Computed values

clean TiN(100) surface, reaction Mo(CO)6 → Mo(CO)5* + CO* at a full inhibitor layer of 1,2,4-triazole (bound by triazole → C2H2N3* + ½ H2; 5.6 per nm²), less one molecule per cell,, at a gas pressure of 10 Pa, in a 1.78 nm² simulation cell | transition-state theory on r2SCAN+rVV10 (remark: not checked against measurements; from a constrained structure, not a true saddle; its electronic state is in doubt; the final products' energy is unknown; with estimated vibrations) | log10 of the net rate per site in s⁻¹ at 150 °C, ignoring competing reactions -41.9 | log10 of the net rate per site in s⁻¹ at 250 °C, ignoring competing reactions -34.3 | log10 of the net rate per site in s⁻¹ at 350 °C, ignoring competing reactions -29.1
clean Cu(111), reaction Ir(MeCp)(chd) → Ir(chd)* + MeCp* (Ir(MeCp)(chd) = (1,3-cyclohexadiene)(methylcyclopentadienyl)iridium), surface cell area 0.88 nm² | r2SCAN+rVV10 (remark: this method missed its lab check on barriers) | activation barrier from the adsorbed state 0.89 eV | transition-state energy relative to the separated reactants -0.03 eV
amorphous HfO<sub>2</sub> with 6.7 OH per 100 Å² of surface, HfCl4 adsorbed on a full inhibitor layer of methanethiol (bound by MeSH + OH* → CH3S* + H2O; 3.3 per nm²), less one molecule per cell,, surface cell area 1.19 nm² | transition-state theory on optB88-vdW//r2SCAN+rVV10 (remark: not checked against measurements; one patch of a glass that a learned potential made; with estimated vibrations) | molecular desorption activation energy from the local Arrhenius slope at 250 °C 1.54 eV | common logarithm of k<sub>des</sub> in s⁻¹ for the molecularly adsorbed species leaving intact at 150 °C -0.6 | common logarithm of k<sub>des</sub> in s⁻¹ for the molecularly adsorbed species leaving intact at 250 °C 2.9 | common logarithm of k<sub>des</sub> in s⁻¹ for the molecularly adsorbed species leaving intact at 350 °C 5.3
bare Ru(10-10), reaction Hf(NMe2)4 → Hf(NMe2)3* + NMe2* (Hf(NMe2)4 = tetrakis(dimethylamido)hafnium) at a full inhibitor layer of (dimethylamino)trimethylsilane (bound by SiMe3(NMe2) → SiC5H14N* + ½ H2; 2.2 per nm²), 0.92 nm² cell, gas at 10 Pa | transition-state theory on rev-vdW-DF2//r2SCAN+rVV10 (remark: not checked against measurements; an unconfirmed saddle; crowded by its periodic images; its electronic state is in doubt; r2SCAN+rVV10's magnetism here may be an artefact; the inhibitors move aside, over an unknown barrier; the product can fall back, so it assumes a further step that takes 1 s; with estimated vibrations) | log10 of the net rate per site in s⁻¹ at 150 °C, ignoring competing reactions -31.4 | log10 of the net rate per site in s⁻¹ at 250 °C, ignoring competing reactions -29.2 | log10 of the net rate per site in s⁻¹ at 350 °C, ignoring competing reactions -27.7
dried amorphous SiO<sub>2</sub> surface exposing strained Si sites (free OH density 1.4 nm⁻²), reaction O-H* + Hf(NMe2)4 → O-Hf(NMe2)3* + HNMe2 (Hf(NMe2)4 = tetrakis(dimethylamido)hafnium) at a full inhibitor layer of aniline (bound by aniline → C6H6N* + H*; 1.4 per nm²), at a gas pressure of 10 Pa, in a 1.45 nm² simulation cell | transition-state theory on HSE06-D3(BJ)//r2SCAN+rVV10 (remark: not checked against measurements; from a constrained structure, not a true saddle; one patch of a glass that a learned potential made; the slab has a lower form; with estimated vibrations) | Arrhenius activation energy E<sub>a</sub> with the adsorbed state as initial state, T = 250 °C 0.67 eV | log10 of the rate constant from the adsorbed state in s⁻¹ at 250 °C 6.6 | common logarithm of the rate coefficient for the reverse process (per second) at 250 °C 7.7 | base-10 logarithm of the reactive sticking coefficient, 250 °C 0.0
amorphous Al<sub>2</sub>O<sub>3</sub> at 7.2 OH per nm² with surface O-MoO<sub>2</sub>Br* formed via O-H* + MoO<sub>2</sub>Br<sub>2</sub> → O-MoO<sub>2</sub>Br* + HBr, H2 adsorbed, surface cell area 1.11 nm² | r2SCAN+rVV10 (remark: one patch of a glass that a learned potential made; the slab has a lower form) | d<sub>min</sub>(H_molecule–O_surface) 2.48 Å | net Bader charge on the adsorbed molecule 0.00 e
W(110), with half a layer of O in threefold hollows (2×1), reaction MoOCl4 → MoOCl3* + Cl*, 1.13 nm² cell | rev-vdW-DF2//r2SCAN+rVV10 (remark: r2SCAN+rVV10 missed its lab check on barriers; a structure isn't fully relaxed; includes a rearrangement of the surface) | activation barrier from the adsorbed state 0.03 eV
β-Si<sub>3</sub>N<sub>4</sub>(0001) with Cl and NH coverages of 6.0 and 6.0 nm⁻², reaction Ru(tmm)(CO)3 → Ru(tmm)(CO)2* + CO (Ru(tmm)(CO)3 = tricarbonyl(trimethylenemethane)ruthenium), surface cell area 1.50 nm² | ωB97M-V//r2SCAN+rVV10 (remark: r2SCAN+rVV10 missed its lab check on barriers) | activation barrier from the adsorbed state 1.66 eV | transition-state energy relative to the separated reactants 1.25 eV